Simulation summary

Within DFT-LDA, GaN (wurtzite), Ca content 8.33% and Ti content 8.33% of cation sites (film orientation (0001), -2% biaxial strain, Ga40Ca4Ti4N48 simulation cell, one quasi-random structure) (remark: not checked against measurements) is found to have a static dielectric tensor component ε11 = ε22 at constant strain (3 ∥ c) of 10.55 and an ε33^S (static) of 13.18.
Within PBEsol on r2SCAN+rVV10 geometries, the 10-cation-layer rutile (P42/mnm) TiO2(001) slab in vacuum (2×2 surface unit cell, area 84 Å², H2O adsorbed on both sides, 2 on each) (remark: not checked against measurements; sensitive to the arrangement of H) is found to have an abs. face-to-face vacuum-level offset of 0.00 eV.
Within r2SCAN meta-GGA, an O atom (bonded to 1 In, 1 Ga and 1 Zn; 3.19 Å from the defect) at an O vacancy holding one H (charge +1; as H on metal; the missing O was bonded to 2 In, 1 Ga and 1 Zn; nearest metals In at 2.1 Å, In at 2.2 Å, Ga at 2.2 Å, Zn at 2.6 Å and Zn at 3.6 Å) in amorphous In-Ga-Zn oxide (In:Ga:Zn = 1:3:2) (remark: such values missed their lab check; a learned potential made the glass) is found to have a nuclear quadrupole coupling constant C_Q of ¹⁷O of 4.81 MHz and a quadrupolar asymmetry parameter ηQ of 0.76.
A surface O atom (bonded to 3 La, and to Mo of the adsorbate; 0.1 Å below the adsorbate-free surface's top heavy atom) beside the adsorbed product of the step MoO2Cl2 → MoO2Cl* + Cl* on pristine hexagonal La2O3(0001) (adsorption density 0.83 nm⁻²) was studied in r2SCAN ΔSCF on r2SCAN+rVV10 geometries (remark: its lab check passed, but had no case like this; the product may have lower forms; a little less sure, as it converged slowly), where its O 1s core-level binding energy (CLBE, from the surface's pre-adsorption vacuum level, aligned to one measured peak) equals 533.52 eV.
Within r2SCAN+rVV10, AlMe2Cl adsorbed on bare α-quartz SiO2(0001), closed by siloxane bridges (0.70 intact molecules per nm²) is found to have a shortest Al-O bond length between adsorbate and surface of 2.25 angstrom, a largest adsorption-induced change in Al-Cl bond length of 0.028 angstrom and a largest adsorption-induced change in Al-C bond length of 0.010 angstrom.
Within DLPNO-CCSD(T)/CBS//B3LYP-D4 plus ωB97M-V/SMD solvation, the aqueous cleavage of the Si-Si bond of SiH2(OH)-SiH2OH (a cluster model of silicon) by HF (3 further explicit waters, etchant at 1 mol/L, associative path) (remark: this method missed its lab check) is found to have a relative Gibbs energy of the pre-reactive complex (25 °C, separated reactants as zero) of 25.7 kJ mol⁻¹, a G(TS1) − G(separated reactants) for Si–F formation at 25 °C of 64.0 kJ mol⁻¹, a relative Gibbs energy of intermediate 1 (adduct, 25 °C, separated reactants = 0) of 58.2 kJ mol⁻¹, a free energy of the Si–Si cleavage transition state TS2 at 25 °C relative to the reactants at infinite separation of 73.4 kJ mol⁻¹, a relative free energy of the bond-cleaved second intermediate bearing a new group on its center (25 °C, sum of isolated reactants set to zero) of 58.5 kJ mol⁻¹ and a free energy of the third transition state (4 hydrogen transfers) relative to the isolated reactants at 25 °C of 73.8 kJ mol⁻¹.
iPrOH adsorbed on Ru(0001), with a full layer of H in fcc hollows (0.99 intact molecules per nm²) was studied in r2SCAN+rVV10, where its Q_Bader(adsorbate), net equals 0.01 e and its work function shift upon adsorption equals -0.37 eV.
the tetragonal polymorph of Hf0.5Zr0.5O2 (P42/nmc) with silicon replacing 6.25% of the host cations (epitaxially strained to the (111) plane of the polar phase at -3% biaxial strain, in its own lowest-energy orientation, single Hf15Zr15Si2O64 SQS) was studied in GGA-PBEsol (remark: the same calculation in r2SCAN+rVV10 missed its lab check; the monoclinic phase is strongly distorted; the tetragonal cell is distorted, and is tetragonal only on average), where its relative energy ΔE (vs. monoclinic film) equals -35.7 meV per formula unit.
One F atom captured by the Si monovacancy in dinickel silicide (Pnma) (F adjacent to 10 Ni, relative to the defect-free crystal and gas-phase F2, pure Si as reservoir for the removed Si) was studied in r2SCAN meta-GGA (remark: not checked against measurements), where its dissolution energy neglecting zero-point vibrations equals 1.05 eV and its heat of solution with zero-point correction equals 1.04 eV.
The reaction GeH4 → GeH3* + H* on amorphous HfO2 with 6.7 OH per 100 Å² of surface (supercell area 1.19 nm², p_gas = 10 Pa) was studied in transition-state theory on rev-vdW-DF2//r2SCAN+rVV10 (remark: this method missed its lab check on sticking probabilities; one patch of a glass that a learned potential made; with estimated vibrations), where its decadic logarithm of the rate coefficient in s⁻¹ for reaction out of the adsorbed state at 250 °C equals -3.3.
Within RPBE, diffusion of the Co vacancy along the coincidence interface of B20 CoSi(001) with Ta-terminated WC-type TaN(0001) (8:21 coincidence cell, rotation angle 0°, TaN strained by -0.5% and -1.5%) (remark: the same calculation in r2SCAN missed its lab check; an idealized interface; not relaxed in its magnetic state; the interface was relaxed in a higher electronic state) is found to have an E_seg relative to the same defect in bulk CoSi (negative = bound) of -0.34 eV.
Within r2SCAN + transition-state theory with r2SCAN vibrations, the Si vacancy on Si-terminated fluorite NiSi2(311) (unreconstructed, termination with the lowest surface energy) (remark: this method missed its lab check on pure metals' adatoms; a lower form of the defect may exist; this ideal face wouldn't be stable in equilibrium) is found to have a log10 of the defect diffusion coefficient in cm²/s at 300 °C perpendicular to [0-11] of -12.1.
the transition state of the gas-phase protolysis Rh(Me-amd)(CO)2 + HCOOH → Rh(HCOO)(CO)2 + HMe-amd (singlet path; HMe-amd: N,N'-dimethylacetamidine, Me-amd: N,N'-dimethylacetamidinate) was studied in ωB97X-D3(BJ), where its breaking Rh–N bond length equals 2.12 angstrom, its Mayer bond index of the breaking Rh···N bond equals 0.57, its breaking H–O bond length equals 1.47 angstrom, its Mayer bond index of the breaking H···O bond equals 0.31, its forming Rh–O bond length equals 2.43 angstrom and its Mayer's bond order for the nascent rhodium-oxygen bond equals 0.24.
Ga-site Sn adjacent to a Zn vacancy (Sn_Ga–V_Zn) in IGZO (P2/m) (Ga and Zn arranged in rows, defect charge 0, total spin 1/2, approximate point group C1) was studied in PBEsol on HSE06 geometries (remark: this charge is never the stable one), where its net spin magnetization summed over all Ga sites equals -0.01 electrons, its net spin magnetization summed over all In sites equals -0.01 electrons, its net spin magnetization summed over all O sites equals 0.97 electrons, its net spin magnetization summed over all Sn sites equals 0.00 electrons and its net spin magnetization summed over all Zn sites equals 0.05 electrons.
Within transition-state theory on rev-vdW-DF2//r2SCAN+rVV10, MoCl5 adsorbed on a full inhibitor layer of butanethiol (bound by BuSH + OH* → C4H9S* + H2O; 5.7 per nm²) on wurtzite-type CoO(0001) surface with a bridging OH coverage of 5.7 nm⁻² (model of the native oxide of Co) (supercell area 1.40 nm², p_gas = 10 Pa) (remark: not checked against measurements; this method nearly closes the oxide's gap; with estimated vibrations) is found to have a lg θeq for molecular adsorption at 400 °C, with no reactions considered of -8.2.
Within B2GP-PLYP-D3(BJ)//ωB97X-D3(BJ), the gas-phase dissociative electron attachment e⁻ + Ti(vinyl)(OMe)3 → Ti(OMe)3⁻ + C2H3 (remark: not checked against measurements) is found to have a thermodynamic threshold (T = 0 K) of 2.92 eV.
the gas-phase dissociation nOctSH → CH3CH2CH2CH2CH2CH2CH2CHSH + H (parent molecule: 1-octanethiol) was studied in B2GP-PLYP-D3(BJ)//ωB97X-D3(BJ) (remark: not checked against measurements), where its bond cleavage energy at 0 K equals 3.88 eV.
Within ωB97M-V//ωB97X-D3(BJ), the gas-phase dissociative electron attachment e⁻ + Hf(NMe2)(OH) → Hf(OH) + NMe2⁻ (remark: not checked against measurements) is found to have a thermodynamic threshold (T = 0 K) of 3.38 eV.
Mo-site Hf (Hf_Mo) in 2H-molybdenum diselenide (P6_3/mmc) (Δμi = 0 for all elements, relative to the elemental phases) was studied in r2SCAN+rVV10 with HSE06 band edges (remark: not checked against measurements), where its midgap formation energy equals -1.11 eV and its favoured charge state with the Fermi energy at the middle of the band gap equals -1 e.
Within rev-vdW-DF2, a single zinc atom substituted into the tungsten lattice 3.1 Å beneath the (100) face (remark: this method missed its lab check on pure metals) is found to have a Zn_W defect formation energy with chemical potentials from solid Zn and solid W of 1.13 eV and an impurity segregation energy, E(this site) − E(same site type 4.6 Å deep) of -0.31 eV.
tetragonal P42/nmc Hf0.5Zr0.5O2 with Y substituting 18.8% of the cation sites and charge-compensating vacancies on 4.69% of the O sites (fully relaxed, single Hf13Zr13Y6O61 SQS) was studied in GGA-PBEsol (remark: the same calculation in r2SCAN+rVV10 missed its lab check; the polar phase is strongly distorted; a more distorted form of the stress-free polar phase is lower; the tetragonal cell is distorted, and is tetragonal only on average; nearer to cubic than to tetragonal), where its energy above the polar orthorhombic phase (Pca2_1) equals -70.4 meV per formula unit.
the tetragonal polymorph of ZrO2 (P42/nmc) with titanium replacing 6.25% of the host cations (epitaxially strained to the (001) plane of the polar phase at -2% biaxial strain, in its own lowest-energy orientation, single Zr30Ti2O64 SQS) was studied in GGA-PBEsol (remark: not checked against measurements), where its direction-averaged optical permittivity equals 5.61.
the reaction Mo(PF)F2* → Mo(PF)F* + F* on Mo(110) was studied in RPBE//rev-vdW-DF2 (remark: this method puts whole depositions too far uphill), where its reaction energy E_rxn, non-interacting separate adsorbates equals -0.07 eV.
Within PBEsol (partly with r2SCAN force constants) + T-matrix and Boltzmann transport, Al-site Cu (Cu_Al) in aluminum arsenide (defect charge -2, concentration 1e20 cm⁻³, carrier-phonon scattering not included) (remark: the same calculation in r2SCAN missed its lab check on dopants that give free carriers; the defect's scattering is probably a little low) is found to have a LTC at 300 K with the defect modelled solely by changes in interatomic force constants of 48.4 W/(m·K).